Simulation summary

LDA predicts that neutral O_i in Sc2Ru3Ni [R-3m] (24-atom cell, from the pure elements) (remark: doubtful: it includes the strain energy of another functional's geometry) has a ΔEf of -2.72 eV.
r2SCAN gives neutral Vac_O (5-fold site) in CsSr2Nb3O10 [P4/mmm] (32-atom cell, from the pure elements) a ΔEf of 5.63 eV.
vdW-DF-cx gives neutral Li_Cu in Li5CuO4 [C2/m] (40-atom cell, from the pure elements) (remark: doubtful: it includes the strain energy of another functional's geometry) a ΔEf of 0.97 eV.
r2SCAN gives neutral Vac_C (next to 3 Hf and 3 Zr) in HfZr2C2N [P3m1] (24-atom cell, from the pure elements) a ΔEf of 2.24 eV.
HSE06 predicts that neutral Vac_Zr in ScZr2InN [P4/mmm] (30-atom cell, from the pure elements) (remark: doubtful: it includes the strain energy of another functional's geometry) has a ΔEf of 1.28 eV.
PET-MAD-S 1.6 (machine-learned potential) gives a neutral Zr vacancy (next to 4 Mg and 8 Zr) in MgZr3 [P4/mmm] (36-atom cell, Mg-rich) a ΔEf of 1.85 eV.
r2SCAN+D3(BJ) predicts that neutral Vac_Cu (4-fold site) in Sr2AgCu3As4 [P-4m2] (30-atom cell, from the pure elements) has a ΔEf of 0.49 eV.
PBEsol predicts that a neutral Li interstitial in CuPt-ordered Ga2PAs [R3m] (28-atom cell, from the pure elements) has a ΔEf of 0.41 eV.
HSE06 predicts that neutral Vac_Mg in Mg2HfGa5 [P-1] (32-atom cell, from the pure elements) (remark: doubtful: it includes the strain energy of another functional's geometry) has a ΔEf of -0.22 eV.
vdW-DF-cx gives neutral Vac_Ag in BaMg2AgSi [I4mm] (25-atom cell, from the pure elements) (remark: doubtful: it includes the strain energy of another functional's geometry) a ΔEf of 1.14 eV.
r2SCAN+SOC predicts that neutral Au_Nb in Nb2Pt9Au [P4/mmm] (24-atom cell, from the pure elements) (remark: doubtful: it includes the strain energy of another functional's geometry) has a ΔEf of 3.22 eV.
r2SCAN+SOC predicts that a neutral C vacancy in Hf3C2Sn [P63/mmc] (36-atom cell, from the pure elements) (remark: doubtful: it includes the strain energy of another functional's geometry) has a ΔEf of 3.27 eV.
PBEsol predicts that neutral Vac_Mg (site 1 of 4) in Mg7CuO8 [P4/mmm] (32-atom cell, from the pure elements) (remark: doubtful: a missing or small moment may come from starting with too little spin, or none) has a ΔEf of 5.41 eV.
rev-vdW-DF2 predicts that neutral Vac_Pt (next to 5 Se and 1 Te) in Pt3SSe3Te2 [Cm] (27-atom cell, from the pure elements) (remark: doubtful: it includes the strain energy of another functional's geometry) has a ΔEf of 1.91 eV.
PET-OMAD-S (machine-learned potential) predicts that neutral Vac_Rh in Mg3RhPt2 [P-3m1] (48-atom cell, from the pure elements) has a ΔEf of 0.69 eV.
PBEsol gives a neutral S vacancy in Zn4STe3 [P1] (32-atom cell, from the pure elements) a ΔEf of 3.32 eV.
r2SCAN+D4 predicts that a neutral N vacancy (site 3 of 3) in In6N5As [Cm] (36-atom cell, from the pure elements) has a ΔEf of 1.15 eV.
PBEsol predicts that neutral Al_Ga in Zr2Pd2Cu2GaAl [P-4m2] (32-atom cell, from the pure elements) has a ΔEf of -0.25 eV.
PBEsol gives neutral C_i in AuSn3Te4 [R3m] (32-atom cell, from the pure elements) a ΔEf of 3.85 eV.
r2SCAN gives neutral Vac_Sc (site 3 of 3) in Sc2GeO5 [C2/c] (48-atom cell, from the pure elements) a ΔEf of 15.60 eV.
r2SCAN+rVV10 gives neutral Vac_Si (site 4 of 9) in ordered Sn0.4375Si0.5625 [Cm] (48-atom cell, Si-rich) (remark: doubtful: it includes the strain energy of another functional's geometry) a ΔEf of -0.10 eV.
r2SCAN predicts that neutral Vac_Co in CrCo3 [P6_3/mmc] (24-atom cell, Co-rich) (remark: doubtful) has a ΔEf of -1.17 eV.
PBEsol predicts that neutral Al_Fe (next to 8 Fe) in D03-ordered triiron aluminide (32-atom cell, Al-rich) has a ΔEf of -0.47 eV.
r2SCAN gives neutral Sb_Pd (site 1 of 3) in Ba2MgPd4Sb3 [P-4m2] (40-atom cell, from the pure elements) a ΔEf of 1.57 eV.